Simulation summary

With r2SCAN meta-GGA, we obtain for Al7Cu [P-1] a density ρ of 3.417 g cm⁻³, an average nearest-neighbor distance of 2.739 Å, a lattice constant a of 4.807 Å, a lattice parameter b of 4.872 Å, a cell parameter along the c axis of 5.564 Å and a Cu-site bond length averaged over the 12 nearest neighbours of 2.773 Å. With r2SCAN meta-GGA, we obtain for CrPb4 [Im-3m] (remark: not the ground state) a density ρ of 9.822 g cm⁻³, an average nearest-neighbor distance of 2.892 Å, a lattice constant a of 6.678 Å and a Pb-site bond length averaged over the 2 nearest neighbours of 2.892 Å. With HSE06 hybrid DFT, we obtain for magnesium orthogermanate (Mg2GeO4) [Fd-3m] (uniaxially strained by -3% along [001]) a density ρ of 4.440 g cm⁻³, an average nearest-neighbor distance of 1.845 Å, a shortest bond length from Ge to its first coordination sphere of 1.775 Å, a maximum distance from Ge to its first-shell neighbors of 1.775 Å and an average transverse strain of 0.918 %. In the lab, unstrained Mg2GeO4 (spinel, Fd-3m) shows a density of 4.389 g/cm³ (single crystal, 298 K). With HSE06 hybrid DFT, we obtain for Sc2SnO5 [Cmc21] a density ρ of 5.085 g cm⁻³, an average nearest-neighbor distance of 2.061 Å, a lattice constant a of 14.36 Å, a lattice parameter b of 5.034 Å, a cell parameter along the c axis of 5.213 Å and a Sn-site bond length averaged over the 4 nearest neighbours of 2.077 Å.